First-principles data

| crystal | space group | theory | remark | result |
|---|---|---|---|---|
| Cu1 Se1 Y2 | No. 63 | r2SCAN+rVV10 | without scattering by electrons; metallic, and in good metals electrons carry most of the heat; the lattice part leaves out scattering by electrons, so may be too high | κph,a (300 K, r2SCAN BTE) 8.50 W m⁻¹ K⁻¹; b-axis lattice thermal conductivity at 300 K from the Boltzmann transport equation with r2SCAN 2.25 W m⁻¹ K⁻¹; κL along c at 300 K (r2SCAN-BTE) 8.51 W m⁻¹ K⁻¹; average LTC at 300 K excluding isotope scattering, from r2SCAN Boltzmann transport calculations 6.60 W m⁻¹ K⁻¹; r2SCAN Boltzmann-transport lattice thermal conductivity κl along the best-conducting direction at 300 K 8.51 W m⁻¹ K⁻¹ |
| As1 In1 S1 Zn1 | No. 160 | r2SCAN+rVV10 | - | κph,a (300 K, r2SCAN BTE) 8.49 W m⁻¹ K⁻¹; b-axis lattice thermal conductivity at 300 K from the Boltzmann transport equation with r2SCAN 8.49 W m⁻¹ K⁻¹; κL along c at 300 K (r2SCAN-BTE) 8.74 W m⁻¹ K⁻¹; phonon mean free path at 50% cumulative lattice thermal conductivity at 300 K (BTE, r2SCAN) 106.9 nm; average LTC at 300 K excluding isotope scattering, from r2SCAN Boltzmann transport calculations 8.63 W m⁻¹ K⁻¹; fractional four-phonon contribution to the inverse lifetime of heat-carrying phonons at 300 K from Boltzmann transport theory at the r2SCAN level 18.7 % |